TiTaSiGe (Pmmm, No. 47), ε_biax = +2% in the (001) plane | TPSS | calculated VBM–CBM gap 0.00 eV